DFT results

NaLaCo6O8 in Pm-3 was studied in PBE+U, where its max. atomic spin moment ms equals 2.620 Bohr magnetons.
VNbO4 in Pmma (ferromagnetic order) was studied in PBE+U, where its max. atomic spin moment ms equals 1.719 Bohr magnetons.
Ca3CrFeO6 in R-3c was studied in r²SCAN, where its max. atomic spin moment ms equals 3.970 Bohr magnetons.
Within GGA-PBE, BaSr2Ru3O9 in Cmmm ((100)-plane biaxial strain: -4.5%) (remark: doubtful) is found to have a max. atomic spin moment ms of 0.749 Bohr magnetons.
Cr11MnP6 in Imm2 was studied in GGA-PBE, where its max. atomic spin moment ms equals 1.490 Bohr magnetons.
Within r²SCAN, MnGeS2 in C2/m ((001)-plane biaxial strain: -0.5%) is found to have a max. atomic spin moment ms of 4.357 Bohr magnetons.
Within vdW-DF-cx, Rb2CuCl4 in Cmce ((001)-plane biaxial strain: -1%) is found to have a max. atomic spin moment ms of 0.454 Bohr magnetons.
MgCo4O5 in P3m1 was studied in PBE+U, where its max. atomic spin moment ms equals 2.690 Bohr magnetons.
HfMoSe4 in P-4m2 was studied in TPSS, where its max. atomic spin moment ms equals 1.750 Bohr magnetons.
Within PBE+U, Cr2S3O9 in P63/m is found to have a max. atomic spin moment ms of 2.960 Bohr magnetons.
K2NaMnF6 in I4/mmm ((001)-plane biaxial strain: -1.2%) was studied in GGA-PBE, where its max. atomic spin moment ms equals 3.598 Bohr magnetons, its ΔE vs. the undeformed cell equals 1.594 meV atom⁻¹ and its mean in-plane normal stress in the tension-positive convention equals -1.159 GPa.
Within GGA-PBE, Ta3NiGa2B in Fd-3m is found to have a max. atomic spin moment ms of 0.000 Bohr magnetons.
Within PBE+U, Li2NiO2F in C2/m is found to have a max. atomic spin moment ms of 1.130 Bohr magnetons.
Within GGA-PBE, ilmenite-type MnSnO3 in R-3 is found to have a max. atomic spin moment ms of 4.435 Bohr magnetons.
Within GGA-PBEsol, sidorenkite (Na3MnCPO7) (uniaxial strain ε = +2% along [001]) is found to have a max. atomic spin moment ms of 4.474 Bohr magnetons, a ΔE vs. the undeformed cell of 1.388 meV atom⁻¹ and an applied uniaxial stress (σ > 0 for tension) of 1.949 GPa.
Within r²SCAN+rVV10, AgFeO2 in Cmcm (uniaxial strain ε = +3% along [100]) is found to have a max. atomic spin moment ms of 3.917 Bohr magnetons.